1. Co3Pd2, (001) film, about 8 Å thick ({210} on the underlying cubic axes), with Ag for the outermost Pd: LDA (VWN) total magnetic moment per atom 1.11 Bohr magnetons per atom
2. niobium(IV) sulfide (NbS2) [R-3m], nanosheet, 4-layer stack: PBE+D3(BJ) DOS within ~0.2 eV of EF 0.570 states/eV per atom
3. AuCuSn2 [P-3m1]: AM05 calculated energy gap 0.00 eV
4. L10 IrV [P4/mmm], (110) surface, 5.8 Å film: vdW-DF-cx (remark: doubtful: it includes the strain energy of another functional's geometry) γ_surf 3.70 J m⁻²
5. GaSc2AlB2N6 [Cm]: PBE (remark: doubtful: the cell and its end members may not have kept one structure) formation energy referenced to the Cm phases of GaAl3B2N6 and GaSc3B2N6 -51.91 meV atom⁻¹
6. zirconium disulphide (ZrS2) [P21/c], (001) facet, slab thickness = 9.3 Å: PBEsol γ_surf 0.92 J m⁻²
7. WGeSi (100) [I4mm], slab thickness = 4.9 Å: PBEsol DOS within ~0.2 eV of EF 0.480 states/eV per atom
8. GaAl2PAs2 (11-20) [P3m1], slab thickness = 4.0 Å: LDA EA 3.82 eV
9. ScZnInO4 [R3m]: PBEsol E_form -2.25 eV per atom
10. ZrTiFe2H2 (010) [Amm2], slab thickness = 9.0 Å: r2SCAN (remark: doubtful) calculated energy gap 0.00 eV
11. Na2Si2Se5 [Cmcm]: HSE06 calculated width of the largest electronic gap close to EF 3.580 eV, calculated occupied-unoccupied gap 3.580 eV
12. Ta2NbVO10 [Pm], N substituting for O (site 2 of 10), 5% N: r2SCAN+rVV10 total magnetization of the cell 1 μB, largest on-site spin moment 0.545 μB
13. TaWMo (100) [Fmm2], slab thickness = 4.8 Å: EAM (force field) γ_surf 2.62 J m⁻²
14. monoclinic GaTe [C2/m], sheet, 2 layers: PBE+rVV10L EA 3.73 eV
15. α-dirhodium trioxide (0001), slab thickness = 7.0 Å: WC EA 4.50 eV
16. orthorhombic germanium(II) sulfide, nanosheet, 3-layer stack: rev-vdW-DF2 cleaving energy 0.53 J m⁻²
17. fluorite-type nickel disilicide (111), slab thickness = 12.6 Å: PBE calculated energy gap 0.00 eV
18. La3YO6 [Pm]: PBEsol unit-cell parameter a 5.966 angstrom, unit-cell parameter b 3.852 angstrom, unit cell dimension c 6.653 angstrom, β angle of the conventional unit cell 90.17 °
19. AlBN2 [P3m1], (11-20) surface, 4.3 Å film: vdW-DF IP 5.04 eV
20. NbWSe4 [P-6m2], V_W^{0}, 24-atom supercell, referenced to the pure elements: optB88-vdW (remark: doubtful: it includes the strain energy of another functional's geometry) energy of formation 4.33 eV
21. Ba2ZrTiO6 [Cm]: PBEsol unit-cell parameter a 8.104 angstrom, unit-cell parameter b 8.104 angstrom, unit cell dimension c 4.168 angstrom
22. rock-salt PbSe [Fm-3m], (001) surface, 15.3 Å film: PBEsol IP 4.44 eV
23. Si8C5Ge3 [P-4], N substituting for C (site 4 of 4), 1 in 10: PBEsol unit-cell parameter a 4.834 angstrom, unit cell dimension c 9.353 angstrom, average distance from the impurity site to the 4 nearest atoms 2.044 angstrom, relative change in mean atomic volume -0.343 %
24. ordered Mg0.4Zn0.6S [Cm], V_S^{0} (site 1 of 5), 30-atom supercell, referenced to the pure elements: TPSS (remark: doubtful: it includes the strain energy of another functional's geometry) energy of formation 3.89 eV
25. Cu2HfP2 (0001) [P-3m1], slab thickness = 6.1 Å: LDA calculated energy gap 0.00 eV
26. rock-salt magnesium monosulfide (001), slab thickness = 15.5 Å: HSE06@PBE calculated energy gap 3.88 eV
27. MgBe3O4 [Cm]: PBE electron effective mass m* 0.48 mₑ
28. Al2AsN (010) [Cm], slab thickness = 5.4 Å: r2SCAN EA 3.43 eV
29. BaCaW2O8 [I-4]: PET-OMat-S (machine-learned potential) atomic volume 15.7 Å³ per atom
30. InAlS3 [Cm]: PBE+D3 reciprocal of the direction-averaged inverse hole effective mass 0.743 mₑ
31. CoPtNi [P2/m], (001) surface, 19.2 Å film: vdW-DF-cx work function Φ 4.97 eV
32. MgZn2O3 (010) [Imm2], slab thickness = 19.6 Å: SevenNet-l3i5+D3(BJ) (machine-learned potential) γ_surf 1.21 J m⁻²